O vacancy with 2 added F atoms near the amorphous HfO2/amorphous InGaZnO4 interface (0.0 Å into the a-HfO2 from interface 1) was studied in TASK (remark: one site in one model; a metastable level in HSE06; includes a wider rearrangement of the stack; the same calculation in HSE06 missed its lab check), where its trap energy ET − EV for the +2/+1 transition, with respect to the a-InGaZnO4 valence band equals 1.11 eV and its trap energy ET − EV for the +1/0 transition, with respect to the a-InGaZnO4 valence band equals 0.84 eV.
the elementary step TiNI2* + H* → TiNI* + HI* on N/Ti-terminated TiN(100) was studied in RPBE//rev-vdW-DF2 (remark: this method puts whole depositions too far uphill), where its energy of reaction with all species adsorbed separately equals 2.11 eV.
Within r2SCAN, polar orthorhombic ZrO2 (space group 29) with cation-site Gd at 6.25% and compensating O vacancies on 1.56% of the O sublattice (coherent with the (001) plane of the polar phase at -3% biaxial strain, in its own most stable orientation, one SQS supercell (Zr30Gd2O63)) (remark: not checked against measurements) is found to have a minimum pseudocubic lattice parameter of 4.946 Å, an intermediate edge length of the pseudocubic cell of 5.133 Å and a longest pseudocubic lattice parameter of 5.361 Å.
t-phase ZrO2 (space group P42/nmc) with 12.5 cation% Ce (coherent with the (111) plane of the polar phase at -2% biaxial strain, in its own most stable orientation, one SQS supercell (Zr28Ce4O64)) was studied in PBEsol (remark: not checked against measurements), where its calculated energy gap (counting any defect levels) equals 2.37 eV.
Within transition-state theory on rev-vdW-DF2//r2SCAN+rVV10, the reaction O-[C3H9Si]* + MoO2Cl2 → O-MoOCl2(O[C3H9Si])* at a full inhibitor layer of (dimethylamino)trimethylsilane (bound by SiMe3(NMe2) + H* → SiC3H9* + C2H7N; 2.7 per nm²) on amorphous Al2O3 surface with an OH density of 7.2 nm⁻² (1.11 nm² supercell, gas pressure 10 Pa) (remark: not checked against measurements; one patch of a glass that a learned potential made; the product can fall back, so it assumes a further step that takes 1 s; the slab has a lower form; with estimated vibrations) is found to have a log10 of the site-normalised net rate (s⁻¹) at 250 °C, parallel reactions not considered of -8.3, a log10 of the site-normalised net rate (s⁻¹) at 400 °C, parallel reactions not considered of -6.9 and a log10 of the site-normalised net rate (s⁻¹) at 550 °C, parallel reactions not considered of -7.9.
Within RPBE//rev-vdW-DF2, cyclo[CH(SiCl2)CHCHCHCH]* -> (Cp)* + SiCl2* on Si-terminated Mo3Si(110) (remark: the barrier may be far too high, as the path may not begin at the reactant's lowest pose) is found to have a forward activation barrier from the adsorbed reactant of 0.78 eV.
the reaction Mo((CH3)3CN)* → Mo(CH3C(CH2)(CH3)N)* + H* on Mo(110) was studied in RPBE//rev-vdW-DF2 (remark: a bond is so stretched that an adsorbate may be little more than its pieces; a ligand is bound by another atom than usual; the barrier may be too low, as DFT didn't follow the whole path), where its forward activation barrier from the adsorbed reactant equals 0.82 eV.
The etch step (*Si)2(*SiH)SiF + F2(g) → (*Si)(*SiH)SiF2 + *SiF (F2 breaking the Si-Si back bond) on H-terminated Si(100)-(2×1), one H per dimer atom (periodic surface cell, 1.18 nm² in area) was studied in r2SCAN+rVV10 (remark: not checked against measurements), where its reaction energy referenced to the separated reactants equals -7.27 eV.
Within r2SCAN+rVV10//rev-vdW-DF2, the reaction IrH(PF3)4(g) + CH3OH(g) + 7/4 O2(g) → Ir(s) + 4 PF3(g) + CO2(g) + 5/2 H2O(g) (remark: this method missed its lab check, putting depositions too far uphill) is found to have a ΔE_elec of reaction of -4.61 eV, a reaction free energy at 200 °C with each gas at 1 bar of -7.51 eV, a reaction free energy at 300 °C with each gas at 1 bar of -8.08 eV and a reaction free energy at 400 °C with each gas at 1 bar of -8.64 eV.
Within optB88-vdW//r2SCAN+rVV10, the reaction O-H* + MoO2Cl2 → O-MoO2Cl* + HCl at a full inhibitor layer of 3-hexyne (bound by hexyne + H* → C6H11*; 2.7 per nm²), less one molecule per cell, on amorphous TiO2 surface with an OH density of 4.1 nm⁻² (1.46 nm² of surface per supercell) (remark: not checked against measurements; one patch of a glass that a learned potential made) is found to have a reaction energy with the products still adsorbed, referenced to the separated reactants of -0.95 eV.
Ag on Sn's site in Zn2SnO4 (P4122) (with the pure elements as reservoirs) was studied in rev-vdW-DF2 with HSE06 band edges (remark: not checked against measurements), where its midgap formation energy equals 5.93 eV and its equilibrium charge state for a mid-gap Fermi level equals 0.00 e.
Ruddlesden-Popper-type Sr3Ti2O7 in which Sr is partly replaced by La and Na (1 and 1, respectively, per 2 formula units) (lowest arrangement found, stress-free, space group P1, the ideal Ruddlesden-Popper cell's axes a ≤ b) was studied in PBEsol (remark: not checked against measurements; the cell is polar, so this may be a frozen ferroelectric's response; includes local shifts around the defects), where its ionic contribution to the polarization based on formal charges equals 7.2 μC/cm².
Within PBE0-D3(BJ)//ωB97X-D3(BJ), the gas-phase ligand exchange Mo(CH2CHCH2)Cp(CO)2 + SiH2Cl2 → MoCpCl(CO)2 + SiH2ClCH2CHCH2 (remark: not checked against measurements; part of the path wasn't followed, so the barrier may be higher) is found to have a 298 K activation enthalpy for the singlet channel measured from the separated-reactant asymptote of 141.5 kJ mol⁻¹.
Na at an Ta site in a-Ta50N32O18 (mean of the per-site values) was studied in r2SCAN (remark: a learned potential made the glass), where its q_Bader(Na) equals 0.80 e, its volume enclosed by the zero-flux surfaces around Na equals 6.6 Å3, its magnetic moment per Na atom equals 0.0 Bohr magnetons and its distance from Na to its nearest neighbor equals 2.16 Å.
a pair of neutral Nb and Tc atoms in vacuum (lowest-lying state found, classical elastic scattering, repulsive part of the interaction, vs. relative kinetic energy) was studied in scalar-relativistic CCSD(T) (remark: not checked against measurements; less sure, as one determinant describes the pair poorly), where its momentum-transfer cross section at 100 eV equals 4.33 Å², its momentum-transfer cross section at 300 eV equals 2.96 Å², its momentum-transfer cross section at 1000 eV equals 1.74 Å² and its momentum-transfer cross section at 3000 eV equals 0.917 Å².
An O atom (of a hydroxyl; neighbours Zn at 2.04 Å (which has 4 O), In at 2.29 Å (6 O), In at 2.45 Å (6 O); H at 0.986 Å; 0.99 Å from the defect) at interstitial H (charge -1; as a hydroxyl; nearest metals Zn at 2.4 Å, Ga at 2.7 Å, In at 2.8 Å, In at 2.9 Å and Zn at 3.3 Å) in amorphous InGaZnO4 was studied in LAK ΔSCF on r2SCAN geometries (remark: a learned potential made the glass; metals trap two of the electrons, and in HSE06 such forms are almost never as stable as charge +1; includes a lasting rearrangement of the glass; without the cell's charged background, about 0.2 eV higher per unit of positive charge), where its XPS chemical shift ΔEb of the O 1s level relative to its mean in the defect-free film equals 0.94 eV.
The reaction Ru(dmbd)(CO)3 → Ru(dmbd)(CO)2* + CO* (Ru(dmbd)(CO)3 = tricarbonyl(2,3-dimethylbutadiene)ruthenium) at a full inhibitor layer of ethanol (bound by EtOH → C2H5O* + ½ H2; 5.7 per nm²) on clean ruthenium (0001) surface (1.57 nm² of surface per supercell) was studied in r2SCAN+rVV10 (remark: not checked against measurements; from a constrained structure, not a true saddle; the inhibitors move aside, over an unknown barrier; the top may be a constrained point on the way into the layer), where its ETS − E(separated reactants) equals 0.73 eV.
Within r2SCAN, an O vacancy with added H near the interface of amorphous HfO2 on amorphous InGaZn4O7 (1.8 Å into the amorphous InGaZn4O7 from interface 1) (remark: one site in one model; a lower structure may be missing; the passivant doesn't stay bonded at the defect; not checked against measurements) is found to have a binding energy relative to interstitial H 5.8 Å into amorphous InGaZn4O7, bound positive, Fermi level at the amorphous InGaZn4O7 valence band edge of 0.32 eV and a binding energy relative to interstitial H 5.8 Å into amorphous InGaZn4O7, bound positive, Fermi level at the amorphous InGaZn4O7 conduction band edge of 0.32 eV.
Within r2SCAN + transition-state theory, interstitial hydrogen in amorphous indium gallium zinc oxide (In:Ga:Zn = 4:2:3) (simulation cell of 168 atoms, sample ID 1) (remark: a learned potential made the glass; the activation energy is too high, to judge by measurements) is found to have an activation energy Ea for diffusion of the defect with charge +1 between 100 and 400 °C of 1.40 eV and a lg(D0 / cm² s⁻¹), charge state +1, Arrhenius fit over 100–400 °C of -0.8.
The Ge_Si-O_i complex in β-Si3N4 (P63/m) (spin-1/2 center with charge -1 and roughly C1 symmetry) was studied in DD-PBE0 on HSE06 geometries (remark: this charge is never the stable one), where its total net spin on germanium atoms equals 0.00 electrons, its total net spin on nitrogen atoms equals 0.26 electrons, its total net spin on oxygen atoms equals 0.75 electrons and its total net spin on silicon atoms equals -0.01 electrons.
Within RPBE//rev-vdW-DF2, the reaction MoO(NH3)(OH)* → MoO(H2O)(NH2)* on Mo/N-terminated β-Mo2N(001) (remark: only an estimate, as no saddle converged) is found to have a forward activation barrier from the adsorbed reactant of 1.36 eV.
Within scalar-relativistic r2SCAN, a pair of neutral Fe and Ta atoms in vacuum (lowest-lying state found, measured from the free-atom dissociation limit) (remark: not checked against measurements) is found to have an interatomic potential at 0.3 Å of 10391.9 eV, an interatomic potential at 0.35 Å of 6887.1 eV, an interatomic potential at 0.4 Å of 4650.9 eV, an interatomic potential at 0.45 Å of 3226.8 eV, an interatomic potential at 0.5 Å of 2302.3 eV and an interatomic potential at 0.6 Å of 1235.4 eV.
polar o-Hf0.5Zr0.5O2 (Pca2_1) with a cation sublattice that is 6.25% W and 3.12% vacant, the vacancies compensating the W (0 GPa, Zr15Hf14W2O64 quasirandom supercell, single configuration, single domain, 1-axis on the long axis, 3-axis on the polarization vector as defined from cubic fluorite) was studied in HSE06 (remark: not checked against measurements), where its 33 component of the piezoelectric stress tensor e equals -1.88 C/m², its 31 component of the piezoelectric stress tensor e equals -3.21 C/m², its 32 component of the piezoelectric stress tensor e equals -2.26 C/m², its 15 component of the piezoelectric stress tensor e equals -0.47 C/m² and its 24 component of the piezoelectric stress tensor e equals 0.34 C/m².
Within rev-vdW-DF2//r2SCAN+rVV10, the etch step (*Ge)2(*GeH)SiH + H(g) → (*Ge)(*GeH)SiH2 + *Ge• (H• breaking the Si-Ge back bond, from the Si side) on H-covered Si0.5Ge0.5(100) surface (2×1, 1 H on each dimer atom) (at a site with one Si that starts bonded to H at 1.49, Ge at 2.38, Ge at 2.39 and Ge at 2.45 Å, whose 2.39 Å bond breaks, 1.22 nm² cell) (remark: not checked against measurements; one random arrangement of the alloy) is found to have a ΔE_rxn from isolated reactants to product of -1.33 eV.
Within PBE0-D3(BJ)/SMD//B3LYP-D4, the aqueous cleavage of the Si-O bond of SiF3-OPO(OH)2 (a cluster model of phosphosilicate glass) by HF with H3O⁺ (microsolvated by 3 additional H2O, c(preassociated etchant) = 1 mol/L, associative path) (remark: this method missed its lab check) is found to have a Gibbs energy change ΔG for forming the prereaction complex from the separated reactants at 25 °C of 0.5 kJ mol⁻¹, a G_rel of the Si–F bond-forming, H-transfer transition state TS1 (25 °C, zero at separated reactants) of 18.6 kJ mol⁻¹, a G(first intermediate, adduct) − G(separated reactants) at 25 °C of -25.9 kJ mol⁻¹, a Gibbs free energy change ΔG on going from the separated reactants to the second TS (Si–O bond formation) at 25 °C of -12.4 kJ mol⁻¹, a Gibbs free energy change from the separated reactants to the second intermediate, an adduct, at 25 °C of -25.1 kJ mol⁻¹ and a G(TS3, Si-O breaking) − ΣG(isolated reactants) at 25 °C of -3.7 kJ mol⁻¹.
Within HSE06 on r2SCAN geometries, an O atom (bonded to 1 In and 2 Zn; to 1 In and 3 Zn without the defect; 3.92 Å from the defect) at an O vacancy (charge +2; the missing O was bonded to 1 In and 2 Zn; nearest metals In at 2.1 Å, Zn at 2.3 Å, Zn at 3.0 Å, Ga at 3.3 Å and Zn at 3.4 Å) in amorphous phase of In-Ga-Zn-O with 1:3:6 cation stoichiometry (remark: such values missed their lab check; a learned potential made the glass) is found to have a C_Q(¹⁷O) of 5.13 MHz.
Within LAK, ScNi4As2 (P42/mnm) (r2SCAN structure) is found to have an average Fermi velocity of 3.00 ×10⁵ m/s.
A freestanding 1.33-nm-diameter nanowire oriented along the [110] direction of Au (Fm-3m) (23-atom repeat unit) was studied in PBEsol on rescaled r2SCAN geometries (remark: this method missed its lab check on elements' work functions), where its work function equals 5.21 eV.
the gas-phase DEA reaction IrOI2 + e⁻ → IrI2 + O⁻ was studied in CCSD(T)//ωB97X-D3(BJ) (remark: not checked against measurements; some of this molecule's thresholds have a large triples correction), where its thermochemical threshold at 0 K equals 3.06 eV.
Within B2GP-PLYP-D3(BJ)//ωB97X-D3(BJ), the gas-phase ion-pair dissociation e⁻ + InH(NH2)2 → In(NH2)2⁺ + H⁻ + e⁻ (remark: not checked against measurements) is found to have a thermochemical threshold at 0 K of 9.08 eV.
The point defect Be_B in h-BN (P63/mmc) was studied in DD-RSH-CAM (remark: a lower state may be missing; this method missed its lab check), where its (+/0) level relative to the valence band maximum equals 0.39 eV, its (+/0) level's depth below the conduction band minimum equals 6.34 eV, its (0/-) level relative to the valence band maximum equals 1.49 eV and its (0/-) level's depth below the conduction band minimum equals 5.24 eV. As measured, BN (cubic (zincblende), F-43m) has a defect level above the valence band of 0.23 eV (single crystal, for Be, acceptor, activation energy from electrical properties). As measured, BN (cubic, F-43m) has a defect level above the valence band of 0.23 eV (single crystal, for Be, 298 to 873 K, acceptor, activation energy from resistance slope, resistance vs temperature).
the gas-phase dissociative ionization e⁻ + SiF3(NEt2) → SiF3⁺ + NEt2 + 2 e⁻ was studied in PBE0-D3(BJ)//ωB97X-D3(BJ) (remark: not checked against measurements), where its thermochemical threshold at 0 K equals 13.53 eV.